DFT results

r2SCAN with independent particles and HSE06's gap, where absorption reaches 1 per μm gives vacancy-ordered double perovskite SnRb<sub>2</sub>Cl<sub>6</sub> (gap: HSE06, wavelength: 589, thickness: 500) (remark: 0.49 eV above the gap) an E(α = 1 μm⁻¹) of 4.37 eV.

r2SCAN+U with independent particles and r2SCAN+U's gap, where absorption reaches 1 per μm gives FeCsO<sub>2</sub> (I-42d, tetragonal) (gap: own, wavelength: 589, thickness: 500) (remark: by direct transitions alone, 0.04 eV above the indirect gap) an E(α = 1 μm⁻¹) of 3.73 eV.

r2SCAN with independent particles and HSE06's gap, where absorption reaches 1 per μm gives GdOF (I4/m, tetragonal) (gap: HSE06, wavelength: 589, thickness: 500) an E(α = 1 μm⁻¹) of 6.33 eV.

r2SCAN+rVV10 with independent particles and G0W0's gap, where absorption reaches 1 per μm gives AgAlP2Se6 (P-31c) (gap: G0W0, wavelength: 475, thickness: 500) (remark: by direct transitions alone, 0.55 eV above the indirect gap) an E(α = 1 μm⁻¹) of 2.81 eV.

r2SCAN with independent particles and HSE06's gap, where absorption reaches 1 per μm gives BiYTe<sub>3</sub> (P3m1, trigonal) (gap: HSE06, wavelength: 589, thickness: 500) an E(α = 1 μm⁻¹) of 1.42 eV.

r2SCAN+D4 with independent particles and HSE06's gap, where absorption reaches 1 per μm gives MoNICl<sub>2</sub> (P-1, triclinic) (gap: HSE06, wavelength: 589, thickness: 500) an E(α = 1 μm⁻¹) of 1.54 eV.

r2SCAN+rVV10 with independent particles and HSE06's gap, where absorption reaches 1 per μm predicts that Na2MgIn2S5 (R3m) (gap: HSE06, wavelength: 589, thickness: 500) (remark: by direct transitions alone, 1.53 eV above the indirect gap) has an E(α = 1 μm⁻¹) of 2.70 eV.

r2SCAN+U with independent particles and HSE06's gap, where absorption reaches 1 per μm gives Cr<sub>2</sub>MgO<sub>4</sub> (Fd-3m, cubic) (gap: HSE06, wavelength: 589, thickness: 500) an E(α = 1 μm⁻¹) of 5.10 eV.

r2SCAN+U with independent particles and r2SCAN+U's gap, where absorption reaches 1 per μm gives VCaLiO<sub>4</sub> (I2<sub>1</sub>2<sub>1</sub>2<sub>1</sub>, orthorhombic) (gap: own, wavelength: 589, thickness: 500) (remark: by direct transitions alone, 0.16 eV above the indirect gap) an E(α = 1 μm⁻¹) of 4.16 eV.

r2SCAN+rVV10 with independent particles and HSE06's gap, where absorption reaches 1 per μm gives RuRbBr<sub>6</sub> (R-3m, rhombohedral) (gap: HSE06, wavelength: 589, thickness: 500) (remark: by direct transitions alone, 0.25 eV above the indirect gap) an E(α = 1 μm⁻¹) of 1.04 eV.

r2SCAN+D3 with independent particles and HSE06's gap, where absorption reaches 1 per μm predicts that Ti<sub>2</sub>HfN<sub>3</sub>Br<sub>3</sub> (Pmmn, orthorhombic) (gap: HSE06, wavelength: 589, thickness: 500) has an E(α = 1 μm⁻¹) of 1.52 eV.

r2SCAN+U with independent particles and HSE06's gap, where absorption reaches 1 per μm predicts that Ti<sub>2</sub>SiO<sub>5</sub> (I4<sub>1</sub>/amd, tetragonal) (gap: HSE06, wavelength: 589, thickness: 500) has an E(α = 1 μm⁻¹) of 2.60 eV.

r2SCAN+rVV10 with independent particles and HSE06's gap, where absorption reaches 1 per μm predicts that CdTe (gap: HSE06, wavelength: 589, thickness: 500) has an E(α = 1 μm⁻¹) of 1.61 eV.

r2SCAN with independent particles and HSE06's gap, where absorption reaches 1 per μm predicts that Lu<sub>2</sub>CaO<sub>4</sub> (Fd-3m, cubic) (gap: HSE06, wavelength: 589, thickness: 500) (remark: by direct transitions alone, 0.10 eV above the indirect gap) has an E(α = 1 μm⁻¹) of 5.54 eV.

r2SCAN+rVV10 with independent particles and HSE06's gap, where absorption reaches 1 per μm gives ThCu<sub>2</sub>BaSe<sub>4</sub> (C2/m, monoclinic) (gap: HSE06, wavelength: 589, thickness: 500) (remark: by direct transitions alone, 0.55 eV above the indirect gap) an E(α = 1 μm⁻¹) of 2.07 eV.

r2SCAN+rVV10 with independent particles and HSE06's gap, where absorption reaches 1 per μm gives Cd<sub>2</sub>Ra<sub>3</sub>O<sub>3</sub>S<sub>2</sub> (R3m, rhombohedral) (gap: HSE06, wavelength: 589, thickness: 500) (remark: by direct transitions alone, 0.33 eV above the indirect gap) an E(α = 1 μm⁻¹) of 2.92 eV.

r2SCAN with independent particles and HSE06's gap, where absorption reaches 1 per μm gives BiLiCs<sub>2</sub>F<sub>6</sub> (Fm-3m, cubic) (gap: HSE06, wavelength: 589, thickness: 500) (remark: by direct transitions alone, 0.57 eV above the indirect gap) an E(α = 1 μm⁻¹) of 6.84 eV.

PBE with independent particles and HSE06's gap, where absorption reaches 1 per μm predicts that SmHoIn2O6 (Amm2) (gap: HSE06, wavelength: 589, thickness: 500) (remark: by direct transitions alone, 0.18 eV above the indirect gap) has an E(α = 1 μm⁻¹) of 4.39 eV.

r2SCAN with independent particles and HSE06's gap, where absorption reaches 1 per μm predicts that chalcopyrite GaLiSe<sub>2</sub> (gap: HSE06, wavelength: 589, thickness: 500) has an E(α = 1 μm⁻¹) of 3.15 eV.

r2SCAN with independent particles and HSE06's gap, where absorption reaches 1 per μm predicts that NaTl2LuF6 (C2/m) (gap: HSE06, wavelength: 589, thickness: 500) has an E(α = 1 μm⁻¹) of 5.57 eV.

r2SCAN+rVV10 with independent particles and HSE06's gap, where absorption reaches 1 per μm gives NbOCl<sub>2</sub> (P2<sub>1</sub>/c, monoclinic) (gap: HSE06, wavelength: 589, thickness: 500) (remark: by direct transitions alone, 0.27 eV above the indirect gap) an E(α = 1 μm⁻¹) of 2.01 eV.

r2SCAN+rVV10 with independent particles and HSE06's gap, where absorption reaches 1 per μm gives Cs3Cd2F7 (I4/mmm) (gap: HSE06, wavelength: 589, thickness: 500) (remark: by direct transitions alone, 1.19 eV above the indirect gap) an E(α = 1 μm⁻¹) of 7.02 eV.

r2SCAN with independent particles and HSE06's gap, where absorption reaches 1 per μm gives SnZrCl<sub>6</sub> (P-31c, trigonal) (gap: HSE06, wavelength: 589, thickness: 500) (remark: by direct transitions alone, 0.03 eV above the indirect gap) an E(α = 1 μm⁻¹) of 3.70 eV.

r2SCAN with independent particles and G0W0's gap, where absorption reaches 1 per μm gives Ba<sub>3</sub>SiO<sub>5</sub> (I4/mcm, tetragonal) (gap: G0W0, wavelength: 589, thickness: 500) (remark: 0.53 eV above the gap) an E(α = 1 μm⁻¹) of 6.26 eV.

r2SCAN with independent particles and HSE06's gap, where absorption reaches 1 per μm predicts that NaZnP (P4/nmm) (gap: HSE06, wavelength: 589, thickness: 500) (remark: 0.53 eV above the gap) has an E(α = 1 μm⁻¹) of 2.26 eV.

r2SCAN with independent particles and HSE06's gap, where absorption reaches 1 per μm gives BaSbO<sub>3</sub> (Fm-3m, cubic) (gap: HSE06, wavelength: 589, thickness: 500) (remark: by direct transitions alone, 1.23 eV above the indirect gap) an E(α = 1 μm⁻¹) of 2.70 eV.

r2SCAN+rVV10 with independent particles and HSE06's gap, where absorption reaches 1 per μm predicts that Ag<sub>3</sub>Tl<sub>2</sub>KS<sub>3</sub> (R-3c, rhombohedral) (gap: HSE06, wavelength: 2000, thickness: 500) has an E(α = 1 μm⁻¹) of 1.43 eV.

r2SCAN with independent particles and HSE06's gap, where absorption reaches 1 per μm predicts that KRbP<sub>2</sub>O<sub>6</sub> (C2, monoclinic) (gap: HSE06, wavelength: 589, thickness: 500) (remark: by direct transitions alone, 0.59 eV above the indirect gap) has an E(α = 1 μm⁻¹) of 7.65 eV.

r2SCAN+rVV10 with independent particles and HSE06's gap, where absorption reaches 1 per μm gives Al<sub>4</sub>BaTe<sub>7</sub> (Pmn2<sub>1</sub>, orthorhombic) (gap: HSE06, wavelength: 450, thickness: 500) (remark: 0.43 eV above the gap) an E(α = 1 μm⁻¹) of 2.63 eV.

r2SCAN+rVV10 with independent particles and HSE06's gap, where absorption reaches 1 per μm predicts that TlRbSbF<sub>5</sub> (Cm, monoclinic) (gap: HSE06, wavelength: 589, thickness: 500) (remark: by direct transitions alone, 0.18 eV above the indirect gap) has an E(α = 1 μm⁻¹) of 5.11 eV.

r2SCAN with independent particles and HSE06's gap, where absorption reaches 1 per μm gives MgPbRb<sub>2</sub>Br<sub>6</sub> (C2/m, monoclinic) (gap: HSE06, wavelength: 589, thickness: 500) an E(α = 1 μm⁻¹) of 4.18 eV.

r2SCAN+U with independent particles and HSE06's gap, where absorption reaches 1 per μm gives TiCr<sub>3</sub>O<sub>6</sub> (P1, triclinic) (gap: HSE06, wavelength: 589, thickness: 500) (remark: by direct transitions alone, 0.12 eV above the indirect gap) an E(α = 1 μm⁻¹) of 2.06 eV.